Calculated properties

crystal & system & method & remark & initial-state Ga 1s core-level binding energy shift relative to the Ga average in the defect-free film [eV] & Ga 1s binding energy shift in the initial-state approximation, relative to the same atom without the defect [eV] \\
\hline
amorphous InGaZnO4 (cooled at 3 K/ps) & Ga atom (bonded to 5 O; 3.36 Å from the defect) at an O vacancy holding one H (charge +1; as H on metal; the missing O was bonded to 3 In; nearest metals In at 2.1 Å, In at 2.1 Å, In at 2.2 Å, Zn at 2.9 Å and Ga at 3.4 Å) & DFT-r2SCAN & not checked against measurements; a learned potential made the glass; without the cell's charged background, about 0.2 eV higher per unit of positive charge; with the core hole its sign may differ & 0.35 & 0.12 \\